Computed values

Formula & Symmetry & Case & Theory & Remark & Result \\
\hline
α-quartz SiO2 & P3221 & complex formed by the O vacancy and the O vacancy, charge +1, spin 1/2, about C1 symmetry, nucleus: O with 2 Si at 1.61 to 1.64 Å, 1.64 Å from the atom with the most spin, the higher in isotropic coupling's size of 2 such & hybrid DFT (HSE06) & this charge is never the stable one & isotropic ¹⁷O hyperfine coupling a -54.4 MHz; axial ¹⁷O hyperfine coupling b (A∥ = a + 2b) -7.39 MHz; quadrupole coupling eQVzz/h of ¹⁷O -5.31 MHz; field-gradient asymmetry η 0.21; net spin on the atom (in its Voronoi cell) 0.053 electrons; net s spin on the atom (in its PAW sphere) 0.006 electrons \\
HfO2 & Pca21 & complex formed by the O vacancy and the Hf vacancy, charge -1, spin 1/2, on the O site with 3 Hf at a mean 2.10 Å, about C1 symmetry, nucleus: O with 3 Hf at 2.08 to 2.71 Å and 1 O at 2.22 Å, with the most spin & DD-PBE0 on HSE06 geometries & this charge is never the stable one; the electron may be partly the host's own & isotropic ¹⁷O hyperfine coupling a -39.9 MHz; axial ¹⁷O hyperfine coupling b (A∥ = a + 2b) -107 MHz; quadrupole coupling eQVzz/h of ¹⁷O -11.0 MHz; net spin on the atom (in its Voronoi cell) 0.682 electrons \\